Q: What does DFT (r2SCAN) give for Cr at the Σ19 symmetric tilt grain boundary of bcc Mo with boundary plane (116) and tilt axis [1-10] (replacing the most tightly squeezed molybdenum atom, one solute atom for every 0.61 nm²) (remark: this method missed its lab check)?
A: The solute segregation energy, referenced to a substitutional site in bulk Mo (negative values favour segregation) is -0.95 eV.